Q: What does rev-vdW-DF2 give for SiMe3(OEt) adsorbed on Mo(110), with half a layer of O in threefold hollows (2×1) (coverage 0.89 per nm², reacted: split into SiC3H9 (on O) and C2H5O (on Mo), 1 Si-O bond opened) (remark: not checked against measurements; other products may be lower)?
A: The reactive adsorption energy from the gas (negative if exothermic) is -1.80 eV.

Task: estimate the GGA-PBEsol result for the exchange of a solute Zn atom with a neighboring Au vacancy in Au in Fm-3m (jump vector (0, 0.5, 0.5) in fractional coordinates, jump length 2.92 Å) (remark: not checked against measurements).
Answer: saddle-point energy relative to the initial state 0.32 eV

Task: estimate the r2SCAN+rVV10 result for the reaction Cl* + H* → HCl(g) (recombinative desorption) at two neighbouring top atoms (Ge-Cl and Ge-H) on otherwise H-covered Si(111) (1.15 nm² cell) (remark: this method missed its lab check on barriers; a state with two lone dangling bonds may have a lower, spin-polarized form; the saddle may be that of another motion).
Answer: activation energy E_a 2.22 eV, reverse barrier height with respect to the products in their adsorbed state 0.03 eV and energetic span of the reaction path, desorption included (largest rise from any state to a later one) 2.48 eV

Q: What does optB88-vdW//r2SCAN+rVV10 give for the reaction O-H* + AlMe2(OiPr) → O-AlMe(OiPr)* + CH4 (AlMe2(OiPr) = isopropoxodimethylaluminium) at a full inhibitor layer of bis(dimethylamino)dimethylsilane (bound by SiMe2(NMe2)2 + H* → SiC4H12N* + C2H7N; 1.8 per nm²), less one molecule per cell, on non-crystalline Al2O3 with 7.2 surface OH groups per square nanometer (1.11 nm² supercell) (remark: not checked against measurements; one patch of a glass that a learned potential made; the slab has a lower form)?
A: The E_TS − E(separated reactants) is -1.91 eV, the activation barrier from the adsorbed state is 0.62 eV, the shift of the transition-state energy by the inhibitor, inhibited less uninhibited surface, each at its best site is -0.09 eV, the E(adsorbed products) − E(separated reactants) is -3.56 eV and the ΔE_rxn (separated reactants → separated products) is -3.31 eV.